Simulation summary

Mo(CH2CHCH2)Cp(CO)2 adsorbed on Mo(110) precovered with 1.7 (Cp) per nm², 1.75 nm² of surface per periodic cell / rev-vdW-DF2 (remark: an adsorbed state may be short-lived) / shortest bond from adsorbate Mo to surface Mo 2.65 Å / shortest bond from adsorbate C to surface Mo 2.10 Å / shortest bond from adsorbate H to surface Mo 2.07 Å / shortest bond from adsorbate O to surface Mo 2.08 Å / C-H bond length within the adsorbate 1.16 Å / longest Mo-C bond length within the adsorbate 2.60 Å
Mo(NH3) adsorbed on Mo/N-terminated β-Mo2N(001) / rev-vdW-DF2 / shortest bond from adsorbate Mo to surface Mo 2.53 Å / Mo-N bond length within the adsorbate 2.24 Å / N-H bond length within the adsorbate 1.02 Å